| Compound | Symmetry | Theory | Remark | Highest zone-center phonon [cm⁻¹] |
|---|---|---|---|---|
| Ag4SiSe4 | Cm, No. 8 | MACE-MPA-0 (machine-learned potential) | without LO-TO splitting | 375 |